{"compound": "unimolecular decomposition of SiOClBr(g) to SiOCl(g) and Br(g)", "method": "B2GP-PLYP-D3(BJ)//ωB97X-D3(BJ)", "remark": "not checked against measurements", "bond dissociation energy (BDE) at 0 K [eV]": 3.56}
{"compound": "YIrSn", "space_group": "Pnma", "system": "r2SCAN structure, axes b < a < c", "method": "LAK + Boltzmann transport with a constant mean free path", "remark": "the same calculation in r2SCAN missed its lab check; a component's sign depends on the scattering that is assumed; so anisotropic that a polycrystal's value can lie far from the mean", "low-field ordinary Hall constant at 295 K for a field applied along the a direction (positive if hole-like) [×10⁻¹⁰ m³/C]": 3.11, "ordinary Hall coefficient for B ∥ b and ω_cτ ≪ 1 at 295 K (R_H < 0 for electrons) [×10⁻¹⁰ m³/C]": -0.793, "low-field ordinary Hall coefficient R_H at 295 K for B ∥ c [×10⁻¹⁰ m³/C]": 0.590, "directionally averaged low-field Hall coefficient R_0 at T = 295 K [×10⁻¹⁰ m³/C]": 0.970}
{"compound": "4H-SiC", "space_group": "P63mc", "system": "Ru in an interstitial position, at the global minimum of its migration energy profile", "method": "r2SCAN meta-GGA", "remark": "a rival form or path lies close; not checked against measurements", "Ω_rel at q = 0 [Å³]": 19.4}
{"compound": "gaseous GeBrI2", "system": "name: bromodiiodogermyl radical", "method": "B2GP-PLYP-D3(BJ)//ωB97X-D3(BJ)", "remark": "not checked against measurements", "first vertical ionization energy [eV]": 8.39, "adiabatic ionization energy (AIE) [eV]": 7.68, "electron affinity (adiabatic) [eV]": 3.72}
{"compound": "Ge-doped InGaZnO4 (R3m, 11.1% of In sites substituted, 1.4×10²¹ cm⁻³)", "system": "regular array of neutral impurities, Ga and Zn on separate planes, crystal clamped at its undoped r2SCAN lattice", "method": "r2SCAN meta-GGA", "remark": "not checked against measurements", "average relative change in lattice parameter for an unconstrained cell [%]": -0.217, "relative change in lattice parameter c on relaxing the cell [%]": 0.187, "linear strain transverse to c on releasing the cell constraint [%]": -0.419, "fractional lattice constant change divided by dopant number density [Å³]": -1.59, "theoretical strain-only band gap change ΔE_g on doping [eV]": 0.015}
{"compound": "amorphous InGaZnO4 of low density (5.53 g/cm³)", "system": "O atom (neighbours Zn at 1.87 Å (which has 4 O), Zn at 1.89 Å (4 O), In at 2.12 Å (5 O); 2.62 Å from the defect) at interstitial H (charge 0; as H on metal; nearest metals Zn at 1.7 Å, In at 2.4 Å, Zn at 2.7 Å, Zn at 3.0 Å and Zn at 3.8 Å)", "method": "r2SCAN meta-GGA", "remark": "a learned potential made the glass; the structure isn't a minimum in HSE06; this form is never the stable one in HSE06", "N_s↑ − N_s↓ in the atom's PAW sphere [electrons]": 0.004, "p component of the local spin magnetization in the PAW sphere [electrons]": 0.128}
{"compound": "O_i in W(001)/o-Hf0.5Zr0.5O2/W(001)", "system": "in the electrode, 2.9 Å from interface 1, 7.5×10¹³ cm⁻²", "method": "r2SCAN meta-GGA", "remark": "one site in one model; not checked against measurements", "defect formation energy at the electrode Fermi level, referenced to O2 molecules [eV]": -0.39}
{"compound": "quartz-type GeO2", "system": "Al in an interstitial position", "method": "HSE06 hybrid DFT", "remark": "this charge state isn't settled", "nearest-neighbour distance d_NN of Al (neighbour: O), charge +3 [angstrom]": 1.83, "nearest-neighbour distance d_NN of Al (neighbour: O), charge +1 [angstrom]": 1.68}
{"compound": "α-cristobalite SiO2(101) with a single-silanol surface concentration of 4.9 × 10¹⁴ cm⁻²", "system": "reaction O-SiH2I* + H → O-SiH2* + HI (ligand's removal by a hydrogen atom; following O-H* + SiH2I2 → O-SiH2I* + HI; the grafted Si is bonded to one O of the surface), computational cell spanning 1.63 nm^2", "method": "HSE06-D3(BJ)//r2SCAN+rVV10 with a ωB97M-V cluster correction", "remark": "not checked against measurements; no other adsorption site was searched", "reactant E_ad (negative for exothermic adsorption) [eV]": 0.12}
{"compound": "amorphous phase of In-Ga-Zn-O with 2:3:1 cation stoichiometry", "system": "In atom (neighbours O at 2.10, 2.11, 2.14, 2.16, 2.31 and 2.37 Å; nearest metal In at 2.99 Å; 4.02 Å from the defect) at an O vacancy holding one H (charge 0; as H on metal; the missing O was bonded to 2 In, 1 Ga and 1 Zn; nearest metals In at 1.9 Å, In at 2.0 Å, In at 2.6 Å, In at 2.8 Å and Ga at 3.4 Å)", "method": "LAK on r2SCAN geometries", "remark": "a learned potential made the glass; this form is never the stable one in HSE06", "N_s↑ − N_s↓ in the atom's PAW sphere [electrons]": 0.002, "p component of the local spin magnetization in the PAW sphere [electrons]": 0.000, "atomic d spin population ρ_d within the PAW radius [electrons]": 0.000}
{"compound": "BN", "space_group": "P63/mmc", "system": "layered hexagonal structure, in tension along [0001], other stresses relaxed", "method": "r2SCAN+rVV10", "true tensile stress σ at ε = 15% [GPa]": 2.20, "true tensile stress σ at ε = 17.5% [GPa]": 2.19, "true tensile stress σ at ε = 20% [GPa]": 2.13}
{"compound": "bilayer of α-In2Se3 (fourfold side down) in AbBcA CaAbC stacking", "system": "sites labeled bottom to top, uppercase for anions and lowercase for cations", "method": "optB86b-vdW", "remark": "not checked against measurements; rough, as the gap is nearly or fully closed; a layer's own planes slip at some shifts, so it may keep its form only by symmetry", "vacuum-aligned VBM (upper-side vacuum) [eV]": -6.442, "E_C − E_vac,top [eV]": -6.463}